amorphous Si<sub>3</sub>N<sub>4</sub>, surface groups: 4.3 NH<sub>2</sub>/nm² + 4.3 NH/nm², reaction Mo(MeCp)(CO)2(NO) → Mo(MeCp)(CO)(NO)* + CO (Mo(MeCp)(CO)2(NO) = dicarbonyl(methylcyclopentadienyl)(nitrosyl)molybdenum) at a full inhibitor layer of acetic acid (bound by AcOH + NH2* → C2H3O2* + NH3; 4.3 per nm²), less one molecule per cell,, surface cell area 1.16 nm² by r2SCAN+rVV10 (remark: one patch of a glass that a learned potential made; the slab has a lower form) -> r‡(Mo–N) for the reacting atoms 2.30 Å, r‡(Mo–C) for the reacting atoms 2.46 Å
bare W(110), reaction Mo(NMe2)4 → Mo(NMe2)3* + NMe2* (Mo(NMe2)4 = tetrakis(dimethylamido)molybdenum) at a full inhibitor layer of bis(dimethylamino)dimethylsilane (bound by SiMe2(NMe2)2 → SiC4H12N* + C2H6N*; 1.3 per nm²), 1.48 nm² cell by r2SCAN+rVV10 (remark: the inhibitors move aside, over an unknown barrier) -> r‡(Mo–N) for the reacting atoms 2.58 Å, r‡(N–W) for the reacting atoms 2.56 Å